First-principles data

At the GGA-PBEsol level, SrSnP (P4/nmm) shows an E_f of -0.77 eV/atom. At the GGA-PBE level, a W atom occupying a Ta lattice site (W_{Ta}) in Li2TaNbS6 (Pmc2_1) (1 in 4) shows an a-axis lattice constant of 3.452 angstrom, a b of 15.32 angstrom, a lattice constant c of 7.842 angstrom, an average nearest-neighbor distance at the 6-coordinate dopant site of 2.430 angstrom and a ΔV_atom/V_atom of -0.896 %. In the lab, RbF (Fm-3m) shows a = 5.63 Å (NaCl structure, x-ray diffraction) and a density of 3.844 g/cm³ (NaCl structure, 298 K, X-ray density, X-ray diffraction). According to GGA-PBE, rock salt RbF has an a-axis lattice constant of 5.741 angstrom, a crystal density of 3.667 g cm⁻³, a mean nearest-neighbour (NN) spacing of 2.871 angstrom and a shortest nearest-neighbor distance of 2.871 angstrom. At the r²SCAN level, the (100) surface of HfTiO4 (Pmma) (7.8 Å film) shows a conduction band minimum below the vacuum level of 4.24 eV. According to r²SCAN, a W atom occupying a Nb lattice site (W_{Nb}) in NbMoN2 (Pmm2) (1 in 8) has a substitution energy E_sub of 2.27 eV. According to GGA-PBE, a (100) slab of Co2HfSi2 (I4/mmm) (5.6 Å film) has a surface energy γ of 2.54 J/m². According to PET-OMat-S (machine-learned potential), CoNb3S6 (P6322) has an E_f of -1.01 eV/atom. At the HSE06@PBE level, InGa2P3 (Imm2) shows a calculated band gap Eg of 2.11 eV.